DFT results

Th2S2SeH2 (space group R-3m, #166), two-dimensional crystal, 3 layers; rVV10; ionization potential (IP): 7.2 eV
LaAuO (space group P4/nmm); AM05 (remark: doubtful: it includes the strain energy of another functional's geometry); ΔEf: -2.1 eV per atom
Y5CN4 (space group R-3m, #166), neutral yttrium vacancy (V_Y) (site 1 of 3), 30-atom cell, from the pure elements; HSE06 hybrid DFT (remark: doubtful: it includes the strain energy of another functional's geometry); formation energy: 10.1 eV
W3Ti (space group Fm-3m, #225); r2SCAN meta-GGA; mean atomic volume: 16 A^3/atom
BaV2F6 (space group P-31m), (11-20) surface, 5.5 Å film; HSE06 hybrid DFT (remark: not the ground state); maximum local spin moment: 2.332 μB
Bi2S2Te (space group R3m), sheet, 1 layer; HSE06+D3; theoretical minimum direct band gap: 1.790 eV
Cd4S3Te (space group R3m), (11-20) surface, 6.3 Å film; r2SCAN meta-GGA; theoretical bandgap: 2.0 eV
NbHf4C5 (space group I4/m, #87), (100) slab, 3.6 Å film; DFT (PBEsol); surface energy per unit area: 2.9 J/m²
CoRuY2 (space group Fm-3m, #225), (110) slab, 11.8 Å film; HSE06 hybrid DFT (remark: doubtful); vacuum work function: 3.3 eV
B19 TiAu (space group Pmma), (100) surface, 18.4 Å film; DFT (PBEsol); surface energy per unit area: 1.8 J/m²
AlGa2B2As5 (space group Cm, #8), boron-site germanium (Ge_B) (site 1 of 2), 1 in 12; HSE06 hybrid DFT (remark: doubtful); theoretical largest Eg near the Fermi energy: 0.867 eV
TiP2O6F2 (space group P-3), sheet, 2 layers; HSEsol; E_vac − E_CBM: 4.8 eV
Mg4AuSn (space group R-3m); r2SCAN meta-GGA; a: 4.641 angstrom; c lattice constant: 22.94 angstrom
Ni5Pt4 (space group I4/mmm, #139), (100) slab, 15.6 Å film; r2SCAN meta-GGA; surface energy per unit area: 2.2 J/m²
ZrSnBr6 (space group C2/m, #12), tin-site indium (In_Sn), 1 in 4; HSE06+D3(BJ); theoretical largest Eg near the Fermi energy: 0.960 eV; theoretical E_gap (HOMO-LUMO): 0.623 eV; net spin magnetic moment per cell: 1 μB; maximum local spin moment: 0.329 μB
Na2AgPO4 (space group I-42m), neutral P vacancy, 32-atom cell, from the pure elements; HSE06 hybrid DFT (remark: doubtful: it includes the strain energy of another functional's geometry); formation energy: 13.5 eV
Pt6Mg2B (space group Fm-3m, #225), neutral magnesium vacancy (V_Mg), 36-atom cell; DFT (PBEsol); density of states within about 0.4 eV of the Fermi energy: 0.564 states/eV per atom
SnAg2Ca (space group Pmmn, #59); HSE06 hybrid DFT (remark: doubtful: it includes the strain energy of another functional's geometry); ΔEf: -0.3 eV per atom
Ga2In2Ca (space group I4/mmm, #139), neutral indium-on-gallium antisite (In_Ga), 25-atom cell, from the pure elements; PET-MAD-S 1.6 (machine-learned potential); formation energy: 0.2 eV
Sn4GaMg3Sr2 (space group P-4m2, #115), neutral gallium-on-tin antisite (Ga_Sn) (site 2 of 3), 30-atom cell; DFT-LDA (remark: doubtful); density of states within about 0.4 eV of the Fermi energy: 0.334 states/eV per atom
HfZr2Ga2 (space group P4/mbm), (101) surface, 11.5 Å film; r²SCAN+rVV10; density of states within about 0.2 eV of the Fermi energy: 0.926 states/eV per atom
YGeS (space group P4/nmm, #129), (101) slab, 10.3 Å film; rMS-RPBEl (remark: doubtful); density of states within about 0.2 eV of the Fermi energy: 0.205 states/eV per atom
Cu5Au (space group Cmmm, #65), neutral gold vacancy (V_Au), 36-atom cell; HSE06 hybrid DFT; density of states within about 0.4 eV of the Fermi energy: 0.230 states/eV per atom
ZnRh3Hf4 (space group I4/mmm, #139), (100) slab, 6.9 Å film; DFT (PBEsol) (remark: doubtful: the cells may differ in a second way, such as a distortion that only some of them made, so their differences needn't come from the stated change); surface energy per unit area: 1.7 J/m²
Mg2AsSb3 (space group Cmc21, #36); r2SCAN meta-GGA; median of the energy distribution of optical transitions: 2.103 eV
Hf3In5 (space group Cmmm); HSE12+SOC; density of states within about 0.4 eV of the Fermi energy: 0.395 states/eV per atom
Sc2AsPO6 (space group R3m, #160); rSCAN; ΔEf: -2.6 eV per atom
AlFeLa2O6 (space group I4/m, #87), (100) slab, 10.8 Å film; HSE06 hybrid DFT (remark: not the ground state); ionization potential (IP): 6.5 eV
InScRb2Br6 (space group R-3, #148), neutral rubidium vacancy (V_Rb), 30-atom cell, from the pure elements; MACE-MPA-0 (machine-learned potential); formation energy: 3.1 eV
Ag4Zr (space group Immm, #71), (001) slab, 14.5 Å film; r²SCAN+SOC (remark: doubtful: it includes the strain energy of another functional's geometry); surface energy per unit area: 1.0 J/m²
InPt2Pd6 (space group Immm, #71); vdW-DF-C09 (remark: doubtful: it includes the strain energy of another functional's geometry); ΔEf: -0.2 eV per atom
K2SiF2Br2Cl2 (space group Fmmm, #69); r2SCAN meta-GGA; me*: 0.58 m₀